Calculated properties

an extra F atom in amorphous Ta2N, in one cell, at the most stable site, with nearby atoms Ta 2.14, Ta 2.16, Ta 2.21 Å away, without zero-point energy / RPBE on rescaled r2SCAN geometries (remark: not checked against measurements; a cell of the glass isn't fully settled; a most stable site has a host atom moved to another place, and a lower one may have been missed; a learned potential made the glass) / solution energy per atom at the energetically most favourable site, relative to F2(g): -3.70 eV
added chlorine atom in amorphous WN, in one cell, at the most stable site, with nearby atoms W 2.43, W 2.58, N 2.79 Å away, without zero-point energy / RPBE on rescaled r2SCAN geometries (remark: not checked against measurements; a most stable site has a host atom moved to another place, and a lower one may have been missed; a learned potential made the glass) / solution energy per atom at the energetically most favourable site, relative to Cl2(g): -0.23 eV
added carbon atom in amorphous TiSi, in one cell, at the most stable site, with nearby atoms Si 1.88, Ti 2.10, Ti 2.12, Ti 2.12, Ti 2.15, Ti 2.17 Å away, without zero-point energy / RPBE on rescaled r2SCAN geometries (remark: not checked against measurements; a learned potential made the glass) / solution energy at the most stable site (per atom, from diamond): -0.82 eV
added hydrogen atom in amorphous Ti42Si8N50, averaged over cells, excluding ZPE / PBEsol on rescaled r2SCAN geometries (remark: not checked against measurements; the glass itself settled at a site, which makes this unsure; a learned potential made the glass) / solution energy per atom at the energetically most favourable site, relative to H2(g): -0.65 eV
added hydrogen atom in amorphous Ta36Si14N50, averaged over cells, excluding ZPE / PBEsol on rescaled r2SCAN geometries (remark: not checked against measurements; a cell of the glass isn't fully settled; a learned potential made the glass) / solution energy per atom at the energetically most favourable site, relative to H2(g): -0.53 eV
added oxygen atom in amorphous Ir45Ta55, one simulation cell, energetically preferred site, four Ta atoms at 2.05, 2.07, 2.08 and 2.10 Å, ZPE neglected / PBEsol on rescaled r2SCAN geometries (remark: not checked against measurements; a learned potential made the glass) / lowest site solution energy per atom referenced to gaseous O2 in its triplet state: -3.22 eV
added fluorine atom in amorphous Ta4N5, single cell, lowest-energy site, Ta neighbors at 2.09, 2.25 and 2.40 Å, no ZPE / r²SCAN (remark: not checked against measurements; a most stable site has a host atom moved to another place, and a lower one may have been missed; a learned potential made the glass) / solution energy per atom at the energetically most favourable site, relative to F2(g): -4.73 eV
added hydrogen atom in amorphous Cu50Zr50, one simulation cell, energetically preferred site, four Zr atoms at 2.02, 2.05, 2.07 and 2.08 Å, ZPE neglected / r²SCAN (remark: this method missed its lab check on diffusion barriers; a learned potential made the glass) / solution energy per atom at the energetically most favourable site, relative to H2(g): -0.93 eV
added hydrogen atom in amorphous TiN, single cell, lowest-energy site, Ti neighbors at 1.85, 1.90 and 1.91 Å, no ZPE / PBEsol on rescaled r2SCAN geometries (remark: not checked against measurements; a learned potential made the glass) / solution energy per atom at the energetically most favourable site, relative to H2(g): -0.66 eV
added nitrogen atom in amorphous WN, one simulation cell, energetically preferred site, four W atoms at 1.99, 1.99, 2.07 and 2.23 Å, ZPE neglected / PBEsol on rescaled r2SCAN geometries (remark: not checked against measurements; a learned potential made the glass) / solution energy per atom at the energetically most favourable site, relative to N2(g): -0.71 eV
added hydrogen atom in amorphous Pd80Si20, in one cell, at the most stable site, with nearby atoms Pd 1.76, Pd 1.94, Pd 1.96, Pd 2.05, Pd 2.15 Å away, without zero-point energy / r²SCAN (remark: this method missed its lab check on diffusion barriers; a learned potential made the glass) / solution energy per atom at the energetically most favourable site, relative to H2(g): -0.16 eV
added chlorine atom in amorphous Ti37Al27C36, averaged over cells, excluding ZPE / PBEsol on rescaled r2SCAN geometries (remark: not checked against measurements; a site's energy may be too low, if the glass itself settled; a most stable site has a host atom moved to another place, and a lower one may have been missed; a learned potential made the glass) / solution energy per atom at the energetically most favourable site, relative to Cl2(g): -0.79 eV
added hydrogen atom in amorphous Ta2N, single cell, lowest-energy site, Ta neighbors at 1.96, 1.97 and 2.02 Å, no ZPE / PBEsol on rescaled r2SCAN geometries (remark: not checked against measurements; a learned potential made the glass) / solution energy per atom at the energetically most favourable site, relative to H2(g): -0.56 eV
added carbon atom in amorphous Ta2N, in one cell, at the most stable site, with nearby atoms Ta 2.11, Ta 2.17, Ta 2.21, Ta 2.28, Ta 2.33, Ta 2.51 Å away, without zero-point energy / PBEsol on rescaled r2SCAN geometries (remark: not checked against measurements; a learned potential made the glass) / solution energy at the most stable site (per atom, from diamond): -1.60 eV
added oxygen atom in amorphous W2N, one simulation cell, energetically preferred site, four W atoms at 2.05, 2.10, 2.11 and 2.17 Å, ZPE neglected / RPBE on rescaled r2SCAN geometries (remark: not checked against measurements; a cell of the glass isn't fully settled; a learned potential made the glass) / lowest site solution energy per atom referenced to gaseous O2 in its triplet state: -2.85 eV
added nitrogen atom in amorphous Ti37Al27C36, averaged over cells, excluding ZPE / r²SCAN (remark: not checked against measurements; the glass itself settled at a site, which makes this unsure; a learned potential made the glass) / solution energy per atom at the energetically most favourable site, relative to N2(g): -2.31 eV
added oxygen atom in amorphous W36Si14N50, in one cell, at the most stable site, with nearby atoms Si 1.66, W 2.16, W 2.60, W 2.61 Å away, without zero-point energy / r²SCAN (remark: not checked against measurements; a learned potential made the glass) / lowest site solution energy per atom referenced to gaseous O2 in its triplet state: -4.02 eV
an extra C atom in amorphous Ti42Si8N50, in one cell, at the most stable site, with nearby atoms Si 1.89, Si 1.91, Si 1.93, Si 1.94 Å away, without zero-point energy / r²SCAN (remark: not checked against measurements; a site's energy may be too low, if the glass itself settled; a learned potential made the glass) / solution energy at the most stable site (per atom, from diamond): 0.02 eV
an extra O atom in amorphous Ru70Ta30, in one cell, at the most stable site, with nearby atoms Ta 2.05, Ta 2.08, Ru 2.11, Ta 2.27, Ru 2.35 Å away, without zero-point energy / RPBE on rescaled r2SCAN geometries (remark: not checked against measurements; a learned potential made the glass) / lowest site solution energy per atom referenced to gaseous O2 in its triplet state: -2.31 eV
added oxygen atom in amorphous Ru37Ta37N26, in one cell, at the most stable site, with nearby atoms Ta 1.98, Ta 2.03, Ta 2.03, Ru 2.13 Å away, without zero-point energy / PBEsol on rescaled r2SCAN geometries (remark: not checked against measurements; a learned potential made the glass) / lowest site solution energy per atom referenced to gaseous O2 in its triplet state: -3.00 eV
an extra Cl atom in amorphous MoN, in one cell, at the most stable site, with nearby atoms Mo 2.38, Mo 2.41, Mo 2.49, N 2.61, N 2.71 Å away, without zero-point energy / RPBE on rescaled r2SCAN geometries (remark: not checked against measurements; the glass itself settled at a site, which makes this unsure; a most stable site has a host atom moved to another place, and a lower one may have been missed; a learned potential made the glass) / solution energy per atom at the energetically most favourable site, relative to Cl2(g): -0.23 eV
an extra C atom in amorphous Ta36Si14N50, in one cell, at the most stable site, with nearby atoms Si 1.78, Si 1.81, Ta 2.12, Ta 2.12 Å away, without zero-point energy / RPBE on rescaled r2SCAN geometries (remark: not checked against measurements; a learned potential made the glass) / solution energy at the most stable site (per atom, from diamond): 0.33 eV
added hydrogen atom in amorphous TiSi, one simulation cell, energetically preferred site, four Ti atoms at 1.86, 1.86, 1.90 and 1.91 Å, ZPE neglected / PBEsol on rescaled r2SCAN geometries (remark: not checked against measurements; a learned potential made the glass) / solution energy per atom at the energetically most favourable site, relative to H2(g): -0.62 eV
added hydrogen atom in amorphous Ru50Ta50, one simulation cell, energetically preferred site, four Ta atoms at 1.95, 1.97, 1.98 and 2.08 Å, ZPE neglected / PBEsol on rescaled r2SCAN geometries (remark: the same calculation in r2SCAN missed its lab check on diffusion barriers; a learned potential made the glass) / solution energy per atom at the energetically most favourable site, relative to H2(g): -0.58 eV
added fluorine atom in amorphous TiSi, one simulation cell, energetically preferred site, four Ti atoms at 1.98, 2.12, 2.20 and 2.26 Å, ZPE neglected / r²SCAN (remark: not checked against measurements; a most stable site has a host atom moved to another place, and a lower one may have been missed; a learned potential made the glass) / solution energy per atom at the energetically most favourable site, relative to F2(g): -3.23 eV
added fluorine atom in amorphous WSi2, in one cell, at the most stable site, with nearby atoms Si 1.68, Si 2.22, W 2.81 Å away, without zero-point energy / r²SCAN (remark: not checked against measurements; a cell of the glass isn't fully settled; a learned potential made the glass) / solution energy per atom at the energetically most favourable site, relative to F2(g): -2.15 eV
added fluorine atom in amorphous Ti42Si8N50, one simulation cell, energetically preferred site, four Ti atoms at 2.08, 2.30, 2.31 and 2.52 Å, ZPE neglected / r²SCAN (remark: not checked against measurements; a learned potential made the glass) / solution energy per atom at the energetically most favourable site, relative to F2(g): -4.86 eV
added hydrogen atom in amorphous WSi2, in one cell, at the most stable site, with nearby atoms W 1.74, Si 2.11, Si 2.39 Å away, without zero-point energy / RPBE on rescaled r2SCAN geometries (remark: not checked against measurements; a learned potential made the glass) / solution energy per atom at the energetically most favourable site, relative to H2(g): 0.14 eV
an extra O atom in amorphous Mo2C, mean over cells, without zero-point energy / RPBE on rescaled r2SCAN geometries (remark: not checked against measurements; a learned potential made the glass) / lowest site solution energy per atom referenced to gaseous O2 in its triplet state: -1.93 eV
added fluorine atom in amorphous Mo2C, one simulation cell, energetically preferred site, four Mo atoms at 2.22, 2.23, 2.23 and 2.26 Å, ZPE neglected / r²SCAN (remark: not checked against measurements; a most stable site has a host atom moved to another place, and a lower one may have been missed; a learned potential made the glass) / solution energy per atom at the energetically most favourable site, relative to F2(g): -1.42 eV
added fluorine atom in amorphous Ti37Al27C36, one simulation cell, energetically preferred site, four Ti atoms at 2.06, 2.16, 2.22 and 2.31 Å, ZPE neglected / PBEsol on rescaled r2SCAN geometries (remark: not checked against measurements; the glass itself settled at a site, which makes this unsure; a site's energy may be too low, if the glass itself settled; a most stable site has a host atom moved to another place, and a lower one may have been missed; a learned potential made the glass) / solution energy per atom at the energetically most favourable site, relative to F2(g): -3.14 eV
added hydrogen atom in amorphous WN, averaged over cells, excluding ZPE / r²SCAN (remark: not checked against measurements; a learned potential made the glass) / solution energy per atom at the energetically most favourable site, relative to H2(g): -0.35 eV